compound, symmetry, method, hole mass (harmonic mean over directions) [m_e]
InGaS2, P63mc, PBE+D3(BJ), 0.308